| compound | symmetry | functional | remark | result |
|---|---|---|---|---|
| Pt2NiB3 | C2/m | r2SCAN | - | E_form -0.2 eV per atom |
| Y2MgSiO6 | R-3 | PET-OMat-S (machine-learned potential) | without LO-TO splitting | highest optical phonon frequency at Γ 741 cm⁻¹ |
| SnRhMnTi | F-43m | PBEsol | - | E_form -0.5 eV per atom |
| ordered Ga0.2Al0.8Sb | Cm | HSE06 | - | volume per atom 29 Å3/atom |